Formula & Symmetry & Functional & Cell volume per atom [Å³ per atom] \\
\hline
Cs3AcI6 & R-3, rhombohedral & DFT (PBE) & 65.3 \\